Simulation summary

| Formula | Symmetry | System | experiment | Theory | Remark | Result |
|---|---|---|---|---|---|---|
| Ca2Mg4AsP3 | P-3m1 | - | - | r²SCAN+rVV10 | - | K0 61 GPa |
| MnCo10B3 | Fm-3m | - | - | r2SCAN | - | V/N 10.0 Å3/atom |
| Ac8Pd9Se12 | I-42d | - | - | r2SCAN | - | net spin moment 0.00 μ_B/atom |
| Cd2SnSiAs4 | I-4 | - | - | r2SCAN | - | high-frequency dielectric constant ε∞ (r2SCAN) 12.58 |
| ZnF2 | Pnma | - | ZnF2 (P42/mnm): band gap 7.0 eV | r2SCAN | - | computed minimum vertical gap between the valence and conduction bands 4.54 eV |
| GdAu15Se16(001) | P2/m | - | - | r²SCAN+rVV10 | - | specific surface energy 0.43 J/m2 |
| Y4Ga2O9 | P2_1/c | - | - | r2SCAN | - | V/N 14.0 Å3/atom |
| Zn2AuRe2SbO14 | P-31c | - | - | r²SCAN+rVV10 | - | modulus of rigidity 32 GPa; Young's modulus 80 GPa |
| BaIn2Te4 | Cccm | - | - | a search for surface states (r²SCAN+rVV10) | may differ on a face or cut of like energy | computed portion of the bandgap spanned by surface states 0.00 eV; computed intrusion of filled surface bands into the bulk gap 0.00 eV; computed energy depth to which empty surface states extend into the bandgap 0.00 eV |
| Bi6MoO9Cl6 | P2_1/m | - | - | HSE06 | - | computed bandgap 1.35 eV |
| TaVC2 | R-3m | - | - | r2SCAN | - | K0 289 GPa |
| MgGa2SnN4 | I-42m | Na_i | - | a hydrogen-like model (on r²SCAN's band mass) | a hydrogen-like estimate | donor depth below Ec 0.02 eV; depth of the deepest CTL from the closest band edge 0.02 eV |
| ZrSn2 | Cmcm | - | - | HSE06 | - | computed bandgap 0.00 eV |
| BaIr2P2 | C2/c | - | - | r2SCAN | - | K0 141 GPa |
| Na3Ni2O6 | C2/m | - | - | r2SCAN | the magnetic order is undecided | maximum magnetic moment on an individual atom 0.13 μ_B; spontaneous magnetization 0.10 T |
| double perovskite Ca3TeO6 | - | - | - | r2SCAN | - | elongation of the crystal's equilibrium form 1.05; flatness of the crystal's equilibrium form 1.03; fractional area of the dominant set of symmetry-equivalent faces on the Wulff polyhedron 23 %; average surface energy of the equilibrium crystal shape 1.31 J/m2; formation energy E_f of 5 nm NPs -2.484 eV per atom; equilibrium morphology sphericity 0.95 |